Calculated properties

crystal; symmetry; system; functional; hole mass (harmonic mean over directions) [m_e]
PbHgTe2; R3m, rhombohedral; 2D sheet, 1 layer; optB86b-vdW; 0.084